First-principles data

| Compound | Space group | Case | Theory | Remark | Result |
|---|---|---|---|---|---|
| C14H16Cl2N2O6 | P-1 | (100) in-plane biaxial strain of -2.4% | DD-r2SCANH | - | computed band gap 4.06 eV |
| CrGeF4 | C2/c | external pressure of 3 GPa | DFT-LDA | - | magnetic moment per atom 0.67 Bohr magnetons per atom |
| Hg3ZnTe4 | R3m | - | hybrid DFT (HSE06) | - | cell volume per atom 33.7 Å³/atom |
| NaC9H7O7 | P-1 | ε_[001] = -1.5%, uniaxial | r2SCAN+D3(BJ) | without LO-TO splitting | highest phonon wavenumber at q = 0 (without LO–TO splitting) 3593 cm⁻¹ |
| Ta3Pd2PtIn3 | P-62m | - | TASK | - | computed band gap 0.00 eV |
| CdInGaGeN4 | I-4 | -3% strain along the [100] axis, no transverse cell relaxation | MS0 | - | computed band gap 0.91 eV |
| Cu2SnSiP4 | I-4 | - | DFT (r2SCAN) | - | volumetric mass density 4.281 g/cc; average distance from each atom to its closest neighbor 2.293 Å; a 5.377 Å; c-axis lattice parameter 10.67 Å; mean distance between the copper site and the 4 closest atoms 2.266 Å |
| PdSnF6 | R-3m | on the lattice of PdPbF6 | r2SCANh | - | computed band gap 2.17 eV |
| Cr7Sn | Pm-3 | - | DFT-LDA | - | cell volume per atom 12.1 Å³/atom |
| MnP-type nickel monosilicide | - | [001]–[010] shear strain: +6.75% | DFT (PBEsol) | - | D(E) averaged from about 0.2 eV below to about 0.2 eV above EF 0.288 states/eV per atom; total energy per atom referenced to zero strain 19.41 meV/atom; shear stress 7.509 GPa |
| Mg4La2AuAg | Amm2 | Amm2 order with 67% unlike pairs | WC | - | D(E) averaged from about 0.4 eV below to about 0.4 eV above EF 0.653 states/eV per atom |
| Sn5Pb2Si3 | Imm2 | cell parameters taken from Sn5Ge2Si3 | optB88-vdW | - | D(E) averaged from about 0.2 eV below to about 0.2 eV above EF 0.175 states/eV per atom |